Simulation summary

Ti₂N₂O [Cmc2₁, #36] was studied in PBEsol, where its ΘD (elastic) equals 415.5 K.

Within PBEsol, Cu₅As₂O₁₀ [P-1, #2] is found to have an average volume per atom of 11.5 Å³ per atom.

silver indium telluride(110) [I-42d, #122] (6.8 Å thick layer) was studied in WC, where its conduction band minimum below the vacuum level equals 4.28 eV.

Ga₂AlSbAs₂ [Cm, #8] was studied in optB88-vdW (remark: doubtful: the gap is so narrow that the bands may be inverted), where its effective mass of electrons equals 0.04 m_0.

Within PBEsol, a 2D sheet of ordered In₀.₅Al₀.₅Se is found to have a Γ-point frequency of the computational cell's topmost phonon branch of 380.0 1/cm.

The (110) surface of AgCd [Pm-3m] (14.1 Å film) was studied in PBEsol, where its specific surface energy equals 0.85 J/m2.

A 2D sheet of titanium tin platinum selenide (TiSnPtSe₆) [Cm, #8] (2-layer slab) was studied in r2SCAN, where its conduction band minimum below the vacuum level equals 4.96 eV.

intermetallic Zr₂Ta₃(0001) [R-3m, #166] (14.6 Å thick layer) was studied in RPBE, where its vacuum work function equals 2.93 eV.

Within PBE, As_{In}⁰ (next to 1 As and 3 P) in ordered InP₀.₅As₀.₅ [R3m, #160] (relative to the pure elements, supercell of 28 atoms) (remark: doubtful) is found to have a formation energy of 1.59 eV.

Within PBEsol, Co_{Si}⁰ (next to 4 Ni) in cobalt nickel silicide (CoNiSi₄) [R-3m, #166] (supercell size: 48 atoms) is found to have an electronic DOS in a window of about ±0.4 eV centered on the Fermi energy of 0.316 states/eV per atom, a spin polarization near the Fermi level of -11.66 %, a total spin moment ms of the cell of 1.648 Bohr magnetons and a max. atomic spin moment ms of 1.163 Bohr magnetons.

Within PBEsol, titanium cobalt palladium germanide (Ti₃CoPd₂Ge₃) [Amm2, #38] is found to have a mean Co–neighbor distance (4 nearest neighbors) of 2.345 Å.

ditantalum nitride(10-10) [P-3m1, #164] (5.4 Å thick layer) was studied in r2SCAN, where its vacuum work function equals 4.16 eV.

intermetallic AuCuSn₂(11-20) [P-6m2, #187] (8.5 Å thick layer) was studied in r2SCAN, where its electronic DOS in a window of about ±0.2 eV centered on the Fermi energy equals 0.344 states/eV per atom.

ordered Hf₀.₅Zr₀.₅(11-20) [P-6m2, #187] (7.9 Å thick layer) was studied in PBEsol, where its vacuum work function equals 3.19 eV.

Within PET-MAD-S 1.6 (machine-learned potential), Vac_{Ti}⁰ in B2 TiRu (Ti-rich environment, 32 atoms per supercell) is found to have a formation energy of 3.85 eV.

Within HSE06@PBE, ferroelectric orthorhombic zirconium dioxide(100) (8.0 Å thick layer) is found to have an ionization potential of 8.37 eV.

WGeSi [I4mm] was studied in PBEsol, where its bulk modulus K equals 217 GPa.

Within PBE, ordered Ga₀.₆Al₀.₄P₀.₄As₀.₆(11-20) [R3m, #160] (6.0 Å thick layer) is found to have a computed minimum direct band gap of 0.508 eV.

Within PBEsol, AlInGa2Sb2As2 [Pm] is found to have a density of 5.184 g/cm^3, a mean nearest-neighbour distance of 2.542 Å, a unit-cell edge length a of 6.992 Å, a b-axis lattice constant of 4.217 Å, a c-axis lattice parameter of 7.329 Å and a cell angle beta (conventional cell) of 90.24 degrees.

Within PBEsol, ZrFe₆SiGe₅ [P-6m2, #187] is found to have an electronic DOS in a window of about ±0.4 eV centered on the Fermi energy of 0.962 states/eV per atom, a spin polarization near the Fermi level of -39.39 %, a max. atomic spin moment ms of 1.336 Bohr magnetons and a ZrFe₆Ge₆–ZrFe₆Si₆ mixing energy (P6/mmm endmembers as reference) of -8.823 meV per atom.

Within PBEsol, Pt_{Co} (next to 6 Co, 1 Ge and 6 Si) in ordered CoGe₀.₂₅Si₀.₇₅ [R3, #146] (12.5% Pt-doped) is found to have a unit-cell edge length a of 6.316 Å, a c-axis lattice parameter of 7.843 Å, an average distance from the dopant site to its 13 nearest neighbors of 2.617 Å and an atomic volume change ΔΩ/Ω0 of 3.972 %.

Within PBE, ordered Ge₀.₅Si₀.₅O₂(110) [C222₁, #20] (5.0 Å thick layer) (remark: doubtful: it includes the strain energy of another functional's geometry) is found to have a specific surface energy of 0.58 J/m2.

iron monoaluminide(110) [Pm-3m, #221] (4.1 Å thick layer) was studied in PBEsol, where its magnetic moment per atom equals 1.11 μB per atom.

Sb_{Si} in disilicon dinitride oxide [Cmc2₁, #36] (1 out of 12) was studied in PBEsol, where its total spin moment ms of the cell equals 1 Bohr magnetons and its max. atomic spin moment ms equals 0.213 Bohr magnetons.